Calculations on Mg2PtGe (space group P2_1/m, monoclinic) with r2SCAN yield an elastic stiffness C11 of 147 GPa, an elastic stiffness C12 of 71.7 GPa, an elastic stiffness C13 of 54.8 GPa, an elastic stiffness C22 of 160 GPa, an elastic stiffness C23 of 41.8 GPa and an elastic stiffness C33 of 112 GPa.
Calculations on CsNdP4O12 (space group P21) with r2SCAN yield an elastic stiffness C11 of 97.8 GPa, an elastic stiffness C12 of 35.5 GPa, an elastic stiffness C13 of 27.9 GPa, an elastic stiffness C22 of 90.6 GPa, an elastic stiffness C23 of 33.7 GPa and an elastic stiffness C33 of 78.0 GPa.